BiSe2 in C2/m was studied in HSE06, with r2SCAN's spin-orbit correction, where its calculated absorber energy bandgap (E_g) in the photodiode equals 0.77 eV.
Within r²SCAN, Pm2S3 in R-3c is found to have a ΔH_f of -2.34 eV atom⁻¹.
Within r2SCAN+U, defect pyrochlore RbNiCrF6 in Imma is found to have a bulk elastic modulus of 57 GPa.
Within HSE06, on the structure from r2SCAN, CuV2O6 in P-1 is found to have a high-frequency dielectric constant of 4.49.
Within r²SCAN, Zr2Ir in I4/mcm is found to have a mean imaginary relative permittivity ε″ due to interband transitions in the 800–2500 nm range of 49.4, a spectrally averaged (700–1350 nm) volume-normalised absorption of a small nanosphere in water of 5.1 μm² per μm³ and a spectrally averaged (400–700 nm) volume-normalised absorption of a small nanosphere in water of 14.0 μm² per μm³.
HfTiC2 in R-3m was studied in r2SCAN+rVV10, where its shear modulus equals 192 GPa and its Young's modulus E equals 460 GPa.
Within r²SCAN, the (1 0 0) surface plane of Ti3Cu2O in P4132 is found to have a surface energy γ of 2.08 J/m².
Within HSE06, Tl3GeTe3 in P-1 is found to have a calculated smallest valence-to-conduction band separation at the same k-point of 1.24 eV.